Formula	Symmetry	Method	Density of electronic states g(E) within roughly 0.2 eV on either side of the Fermi level [states/eV per atom]
orthorhombic MoW2	Cmmm	LDA	0.510